First-principles data

Crystal; Space group; Case; Functional; Remark; Result
intermetallic VCr4Al; P4/mmm, No. 123; (101) slab, 8.2 Å thick layer; r²SCAN; doubtful: the run may have ended in a false, metastable or unconverged electronic or spin state; "electronic DOS in a window of about ±0.2 eV centered on the Fermi energy 0.765 states/eV per atom; spin polarisation of the electronic states near the Fermi level -13.68 %; largest on-site spin moment 2.295 Bohr magnetons"
Hf2ZrC3 (hafnium zirconium carbide); I4/mmm, No. 139; (110) slab, 6.9 Å thick layer; r²SCAN+SOC; -; electronic DOS in a window of about ±0.2 eV centered on the Fermi energy 0.143 states/eV per atom
CoTeI; Pmmn, No. 59; -; GAM; -; electronic DOS in a window of about ±0.2 eV centered on the Fermi energy 0.567 states/eV per atom
intermetallic WCr2; I4/mmm, No. 139; -; SCAN+rVV10; -; "electronic DOS in a window of about ±0.2 eV centered on the Fermi energy 0.562 states/eV per atom; ⟨v_F⟩ 5.379 10⁵ m/s"
Hf6CuTe2 (hafnium copper telluride); P-62m, No. 189; (10-10) slab, 13.0 Å thick layer; PBEsol; -; electronic DOS in a window of about ±0.2 eV centered on the Fermi energy 1.040 states/eV per atom
ZrPtPd2; Cmcm; (001) surface, 9.2 Å film; PBEsol; -; electronic DOS in a window of about ±0.2 eV centered on the Fermi energy 0.324 states/eV per atom
intermetallic Ti3Ga; Pmmn, No. 59; (100) slab, 6.9 Å thick layer; HSE06; -; electronic DOS in a window of about ±0.2 eV centered on the Fermi energy 0.890 states/eV per atom
Sc6RhAs2; P-62m; (10-10) surface, 6.3 Å film; TM; -; electronic DOS in a window of about ±0.2 eV centered on the Fermi energy 1.047 states/eV per atom